| compound | space group | theory | remark | formation enthalpy [eV atom⁻¹] |
|---|---|---|---|---|
| PtMnS4 | P2/m | MACE-MPA-0 (machine-learned potential) | doubtful: it includes the strain energy of another functional's geometry | -0.4 |
| Pt2La2Si3Ge | Amm2 | DFT (PBEsol) | - | -1.1 |
| Cd3ZnHg2S2Se4 | P1 | DFT-LDA | doubtful: it includes the strain energy of another functional's geometry | -0.5 |
| Zn3Ti3N | Fd-3m | hybrid DFT (HSE06) | - | -0.7 |